Computed values

A substitutional Er impurity at the Ga site in indium gallium zinc oxide [R3m] (ordered structure, neutral charge state, defect concentration 1×10²⁰ cm⁻³) was studied in PBEsol (partly with r²SCAN force constants) + T-matrix and Boltzmann transport (remark: the same calculation in r2SCAN missed its lab check; the real, disordered material conducts heat much less well), where its mode-averaged phonon-defect scattering rate at ν = 1 THz equals 0.39 ns⁻¹, its mode-averaged phonon-defect scattering rate at ν = 1.5 THz equals 3.6 ns⁻¹ and its mode-averaged phonon-defect scattering rate at ν = 4 THz equals 29 ns⁻¹. Within HSE06 (partly with r²SCAN force constants) + T-matrix and Boltzmann transport, Na on C's site in 3C-SiC [F-43m] (charge +2, 1 unpaired electron, Na relaxed off the site, no free-carrier scattering, 1e20 defects/cm³) (remark: the same calculation in r2SCAN missed its lab check on dopants that give free carriers; the defect's scattering is probably a little low; leaves out scattering by the defect's spin or reorientation; from a small supercell, whose images affect the defect strongly; rough, as an atom is too loosely held to be harmonic) is found to have a mode-averaged phonon-defect scattering rate at ν = 2 THz of 1.1 ns⁻¹, a mode-averaged phonon-defect scattering rate at ν = 3 THz of 180 ns⁻¹, a mode-averaged phonon-defect scattering rate at ν = 4 THz of 19 ns⁻¹, a mode-averaged phonon-defect scattering rate at ν = 6 THz of 150 ns⁻¹, a mode-averaged phonon-defect scattering rate at ν = 8 THz of 160 ns⁻¹ and a mode-averaged phonon-defect scattering rate at ν = 12 THz of 140 ns⁻¹.